When rock-salt HfN in Fm-3m (+1.8% shear strain between [110] and [001]) is calculated with optB88-vdW, the DOS within ~0.2 eV of EF is 0.305 states/eV per atom, the ⟨vF⟩ is 10.75 10⁵ m/s, the E(ε) − E(0) is 1.353 meV per atom and the shear stress component is 2.117 GPa.
We ran DFT (PBEsol) on In2CuIrMg4 in P-6m2, #187 and found that its elastic constant C33 is 114.9 GPa, its elastic constant C44 is 31.73 GPa, its Voigt-Reuss-Hill Poisson ratio ν_VRH is 0.316, its longitudinal wave velocity of the polycrystalline aggregate is 4.333 km/s, its transverse elastic wave velocity in the polycrystal is 2.248 km/s and its Debye temperature from elastic constants is 280.2 K.
When GaRbBr6 in P1, #1 is calculated with DFT (PBEsol) (remark: doubtful), the electron effective mass m* is 1.96 mₑ.
We ran DFT (LDA) on Pb3Mg2S5 in R-3m, #166 (ε_[1-100] = -2%, uniaxial) and found that its E(ε) − E(0) is 2.280 meV per atom and its stress along the uniaxial loading direction (positive for tension) is -1.644 GPa.
We ran rVV10 on Pb2SnI6 in R-3m (remark: without LO-TO splitting) and found that its top zone-centre optical mode is 137 cm⁻¹.
We ran HSE06+D3(BJ) on Ti3SeS5 in P31m, #157 and found that its bulk modulus is 50 GPa.
When Sn5Ge4Si in Imm2, #44 (strained +2.25% in shear between [001] and [100]) is calculated with DFT (r2SCAN), the lowest zone-center optical phonon frequency (negative if imaginary) is 38.94 cm⁻¹.
When Zn5CdSTe5 in Cm, #8 is calculated with Stillinger-Weber (force field), the bulk modulus is 61 GPa.